Computed values

According to rev-vdW-DF2//r2SCAN+rVV10, the reaction As4(g) → As4* (adsorption of a growth species) on clean GaAs (111)A substrate with the (2×2) surface structure (1.66 nm² supercell) (remark: not checked against measurements) has an adsorption energy E_ads (negative if bound) of -0.59 eV.
According to rev-vdW-DF2, atomic Cl on the N-terminated ε-TaN(10-11) surface (Cl coverage 1.2 atoms/nm², lowest-energy site) (remark: this method missed its lab check on pure metals) has an E_ads (Cl, ref. HCl − ½ H2 gas), negative if exothermic of -2.48 eV.
At the HSE06-D3(BJ)//r2SCAN+rVV10 level, the reaction GaCl(g) → GaCl* (adsorption of a growth species) on clean (110) face of AlSb (1.61 nm² supercell) (remark: not checked against measurements) shows an adsorption energy E_ads (negative if bound) of -1.83 eV.
According to rev-vdW-DF2 on r2SCAN+rVV10 geometries, one HCl molecule on free-standing graphene with a 16-atom hole (four rings, fused as in pyrene) whose 10 rim atoms are replaced by O (remark: r2SCAN+rVV10 missed its lab check on the few such cases measured) has a physisorption binding energy E_b (negative for a bound state) of -0.163 eV.
According to BEEF-vdW on rescaled rev-vdW-DF2 geometries, S adsorbed on Pd(111) (S coverage 1.7 atoms/nm², lowest-energy site) (remark: the same calculation in rev-vdW-DF2 missed its lab check on pure metals) has a ΔE_S = E(S*) − E(*) − [E(H2S, gas) − E(H2, gas)] of -1.58 eV.
At the RPBE on rescaled rev-vdW-DF2 geometries level, P adsorbed on W(100) (P coverage 1.2 atoms/nm², lowest-energy site) (remark: the same calculation in rev-vdW-DF2 missed its lab check on pure metals) shows an adsorption energy for PH3(g) + * → P* + 3/2 H2(g) (negative if exothermic) of -3.02 eV.
At the BEEF-vdW on rescaled rev-vdW-DF2 geometries level, the B adatom on the Al-terminated Al3Ti(110) surface (B coverage 1.4 atoms/nm², lowest-energy site) (remark: the same calculation in rev-vdW-DF2 missed its lab check on pure metals) shows an adsorption energy for BH3(g) + * → B* + 3/2 H2(g) (negative if exothermic) of 0.45 eV.
According to rev-vdW-DF2 on r2SCAN+rVV10 geometries, one NH3 molecule on freestanding h-BN monolayer with a 13-atom hole formed by removing the three rings about one B, its 9 dangling-bond rim atoms each capped by one H (remark: r2SCAN+rVV10 missed its lab check on the few such cases measured) has a physisorption binding energy E_b (negative for a bound state) of -0.300 eV.
According to ωB97M-V//r2SCAN+rVV10, the reaction Sb2(g) → Sb2* (adsorption of a growth species) on clean (110) face of InAs (1.57 nm² supercell) (remark: not checked against measurements; its electronic state is in doubt) has an adsorption energy E_ads (negative if bound) of -1.53 eV.
According to RPBE on rescaled rev-vdW-DF2 geometries, atomic P on the Mo(111) surface (1.9 P atoms/nm², most stable site) (remark: the same calculation in rev-vdW-DF2 missed its lab check on pure metals) has an adsorption energy for PH3(g) + * → P* + 3/2 H2(g) (negative if exothermic) of -2.13 eV.